Computed values

monoclinic ZrO2 [P21/c], Mg on Zr's site next to interstitial H, charge 0, spin 1/2, about C1 symmetry, nucleus: O with 3 Zr at 2.08 to 2.17 Å and 1 O at 2.35 Å, 2.35 Å from the atom with the most spin by PBEsol on HSE06 geometries (remark: this charge is never the stable one) -> ¹⁷O hyperfine coupling (A_xx + A_yy + A_zz)/3 -27.2 MHz, anisotropic part b of the ¹⁷O hyperfine interaction (A∥ = a_iso + 2b) -40.4 MHz, nuclear quadrupole coupling constant of ¹⁷O -3.87 MHz, net spin within the atom's Voronoi cell 0.262 electrons
α-Al2O3, Hf(Al)-La(Al) associate, charge 0, spin 1/2, about C3 symmetry, nucleus: O with 4 Al at 1.85 to 1.99 Å, 3.49 Å from the atom with the most spin, mean of 3 alike by hybrid DFT (HSE06) -> ¹⁷O hyperfine coupling (A_xx + A_yy + A_zz)/3 -1.54 MHz, anisotropic part b of the ¹⁷O hyperfine interaction (A∥ = a_iso + 2b) -0.35 MHz, nuclear quadrupole coupling constant of ¹⁷O 2.27 MHz, η_Q 0.47, net spin within the atom's Voronoi cell 0.005 electrons, integrated p spin density inside the atomic PAW sphere 0.001 electrons